Calculated properties

Task: estimate the WC result for wurtzite HgTe in No. 186.
Answer: K_0 42 GPa
As measured, HgTe (zincblende, F-43m) has a bulk modulus of 43 GPa.

Task: estimate the r²SCAN result for cubic Y6Ga2N in No. 225.
Answer: K_0 65 GPa

Q: What does GGA-PBEsol give for hexagonal KZnP in No. 187?
A: The K_0 is 41 GPa.

Q: What does GGA-PBEsol give for NaPbSeF in P4/nmm (remark: doubtful: the cell is unstable against strain in DFT)?
A: The K_0 is 47 GPa.

Task: estimate the r²SCAN result for orthorhombic Si3O4 in No. 55.
Answer: K_0 166 GPa

Task: estimate the PET-MAD-S 1.6+D3(BJ) (machine-learned potential) result for triclinic HfS2I2 in No. 2.
Answer: K_0 19 GPa

Q: What does PBE0 give for NaHSe in P21/m?
A: The K_0 is 18 GPa.

Task: estimate the GGA-PBEsol result for tetragonal B2AsN in No. 115.
Answer: K_0 214 GPa

Task: estimate the PET-OMAD-S (machine-learned potential) result for ZnTeSe4 in P2/c.
Answer: K_0 23 GPa

Task: estimate the PET-OMAD-S (machine-learned potential) result for triclinic Be2GeSiAs4 in No. 1.
Answer: K_0 72 GPa

Task: estimate the PET-OMat-S (machine-learned potential) result for orthorhombic Sc2MnCo3 in No. 65.
Answer: K_0 123 GPa

Q: What does MACE-MPA-0 (machine-learned potential) give for monoclinic CdSbSe2Cl in No. 12 (on the lattice of CdSbS2Cl)?
A: The K_0 is 41 GPa.